According to r2SCAN, Sc4Co2IrCu in R-3m has a scandium 3d density of states at the Fermi energy per eV per scandium atom of 0.56, a cobalt 3d density of states at the Fermi energy per eV per cobalt atom of 0.35, an iridium 5d density of states at the Fermi energy per eV per iridium atom of 0.14 and a copper 3d density of states at the Fermi energy per eV per copper atom of 0.21. At the HSE06 level, calcium metavanadate (CaV2O6) in C2/c, no. 15 shows a calculated E_gap of 4.70 eV. At the r2SCAN level, Ba5Ga2Sn5 in C2/m, no. 12 shows an average Bader charge of Ba of 1.22 e, an average Bader charge of Ga of -0.47 e and an average Bader charge of Sn of -1.03 e. At the r2SCAN+rVV10 level, C6H8N4O2 in P21/c, no. 14 shows a hole effective mass at 3° from the normal to the bc plane of 1.3 m₀, an effective mass of holes in the b direction of 3.5 m₀ and a hole effective mass at 3° from the c axis of 4.2 m₀. At the r2SCAN+rVV10 level, S6Sr2UY in P21/c, no. 14 shows a formation energy from the elements of -2.18 eV atom⁻¹. According to r2SCAN, AlBaGe3 in Fmm2, no. 42 has a colour parameter L* of 78, a CIELAB a* of 2, a CIELAB yellow-blue coordinate b* of -4 and a CIELAB chroma C* of 4. According to r2SCAN, SZr3 in I-4, no. 82 has a formation energy from the elements of -0.88 eV atom⁻¹. At the r2SCAN level, AlGaPd4Zr2 in P-3m1, no. 164 shows a density of electronic states at εF of 0.66 per eV per atom. According to r2SCAN, Mg3Pd6Zn in P21/m, no. 11 has an electric field gradient Vzz at Zn of -1.18 ×10²¹ V/m², a (Vxx − Vyy)/Vzz at the Zn site of 0.54, a Zn NQCC (absolute value) of 3.48 MHz and a highest-frequency Zn NQR line of 0.994 MHz. At the r2SCAN+rVV10 level, BiGeSr in Cmcm, no. 63 shows an Im ε_inter at ħω = 0.5 eV of 37, an Im ε_inter at ħω = 0.75 eV of 50, an Im ε_inter at ħω = 1 eV of 46, an Im ε_inter at ħω = 1.25 eV of 27, an Im ε_inter at ħω = 1.5 eV of 16 and an Im ε_inter at ħω = 2 eV of 11. According to r2SCAN, BaPdSeO6 in P312 has a shear modulus μ of 44.9 GPa, an elastic modulus of 118 GPa, a Poisson coefficient of 0.32, a mass density of 5.41 g/cm³, an inverse volume compressibility of 105 GPa and a universal anisotropy index A^U of 0.93. According to r2SCAN, Cu3LaSi2 in C2/m, no. 12 has a stiffness coefficient c44 of 56.9 GPa, a stiffness coefficient c55 of 80.0 GPa, a stiffness coefficient c66 of 60.8 GPa, a stiffness coefficient c15 of -21.1 GPa, a stiffness coefficient c25 of -1.3 GPa and a stiffness coefficient c35 of 10.3 GPa. At the r2SCAN level, Al3NiSr in Pnma, no. 62 shows a C_abs/V of a small sphere in water (400–700 nm) of 14 μm²/μm³ and a C_abs/V of a small sphere in water (700–1350 nm) of 6.5 μm²/μm³. At the r2SCAN+rVV10 level, BaCe3S6 in P21/m, no. 11 shows a shortest Ce–S distance of 2.74 Å and a shortest Ba–S distance of 3.19 Å. According to HSE06, manganese(III) metaphosphate (MnP3O9) in Pccn, no. 56 has a calculated E_gap of 3.14 eV. According to r2SCAN+rVV10, Cs3H2I in P-3m1, no. 164 has a me* (∥ ab) of 0.60 m₀ and a c-axis electron effective mass of 0.43 m₀. According to r2SCAN, CuF8KPb2 in P-1, no. 2 has an energy above the convex hull of 98 meV atom⁻¹, a cohesion energy of 3.77 eV atom⁻¹, a mass density of 5.53 g/cm³ and a ΔEf with SOC of -2.260 eV atom⁻¹. According to r2SCAN, Zn3TeO6 in P21/c has a shortest Te–O distance of 1.92 Å and a shortest Zn–O distance of 1.96 Å. At the r2SCAN level, LaPd4Sb2 in P42/mnm, no. 136 shows a reflectance at 450 nm of 47 %, a reflectance at 550 nm of 50 %, a reflectance at 633 nm of 53 % and a reflectance at 650 nm of 54 %. At the r2SCAN level, Au8Cu2Sn in Cmmm, no. 65 shows a 3d orbital population per Cu atom (occupied states) of 9.8, an occupied Cu 3d band centre relative to EF of -2.55 eV, a 5d orbital population per Au atom (occupied states) of 9.7, an occupied Au 5d band centre relative to EF of -4.51 eV, a 5s orbital population per Sn atom (occupied states) of 1.6 and an occupied Sn 5s band centre relative to EF of -7.76 eV. At the r2SCAN level, Fe3Ir2Pd in P4/mmm, no. 123 shows a magnitude of the spin contribution to the iron magnetic moment in the presence of SOC of 3.26 μ_B. At the r2SCAN level, Cr4GdO16Rb5 in P2/m, no. 10 shows an effective DOS Nv (T = 300 K) of 6.8e+20 per cm³, an energy separation to the next valence band of the same spin of 0.04 eV and an energy offset to the valence-band maximum of the other spin channel of 0.00 eV. According to r2SCAN+rVV10, Br6CdTl2Zn in P1, no. 1 has a 6s orbital population per Tl atom (occupied states) of 2.0, an occupied Tl 6s band center relative to the valence band maximum of -3.33 eV, a 6p orbital population per Tl atom (occupied states) of 0.8, a 4d orbital population per Cd atom (occupied states) of 10, an occupied Cd 4d band center relative to the valence band maximum of -7.50 eV and a 3d orbital population per Zn atom (occupied states) of 10. According to HSE06, Cl5CuPuRb in C2/c, no. 15 has a calculated Eg (direct) of 2.89 eV. According to r2SCAN, NbO6ScTa in P42nm, no. 102 has an electron effective mass mn* (density of states) of 3.9 m₀, a Nc at 300 K of 1.9e+20 per cm³, an energy separation to the next conduction band of the same spin of 0.00 eV, a hole effective mass mp* of 7.6 m₀, a density of states effective mass of holes of 12 m₀ and an effective DOS Nv (T = 300 K) of 1e+21 per cm³. At the r2SCAN+rVV10 level, C9H10ClNO3S in P-1, no. 2 shows a mean C Bader volume of 9.9 Å3, a mean H Bader volume of 5.8 Å3, a mean O Bader volume of 17.3 Å3, a mean N Bader volume of 13.1 Å3, a mean S Bader volume of 5.8 Å3 and a mean Cl Bader volume of 28.7 Å3. According to r2SCAN+rVV10, In4SSe3 in P63mc, no. 186 has an average Bader charge of In of 0.80 e, an average Bader charge of Se of -0.76 e and an average Bader charge of S of -0.91 e. According to r2SCAN+rVV10, C6H8O4Zn in P2/c has a mh* at 20° from [10−1] of 4.6 m₀, an effective mass of holes in the b direction of 5.6 m₀ and a mh* at 10° from [101] of 9.2 m₀. At the r2SCAN level, Co5MnTi4 in P4/mmm, no. 123 shows a stiffness coefficient c11 of 272 GPa, a stiffness coefficient c12 of 108 GPa, a stiffness coefficient c13 of 104 GPa, a stiffness coefficient c33 of 272 GPa, a stiffness coefficient c44 of 99.1 GPa and a stiffness coefficient c66 of 103 GPa. According to r2SCAN, CoGe2La in Cmmm, no. 65 has an electric field gradient Vzz at La of -2.94 ×10²¹ V/m², a (Vxx − Vyy)/Vzz at the La site of 0.60, a La NQCC (absolute value) of 14.6 MHz, a highest-frequency La NQR line of 3.02 MHz, an electric field gradient Vzz at Co of -4.59 ×10²¹ V/m² and a (Vxx − Vyy)/Vzz at the Co site of 0.32. According to r2SCAN, Mn2NbP12 in C2/c, no. 15 has a Mn NQCC (absolute value) of 39.4 MHz and a highest-frequency Mn NQR line of 10.5 MHz. According to r2SCAN+rVV10, sodium lanthanum sulfide (NaLaS2) in R-3m, no. 166 has a mean Na Bader volume of 9.6 Å3, a mean La Bader volume of 21.1 Å3 and a mean S Bader volume of 34.9 Å3.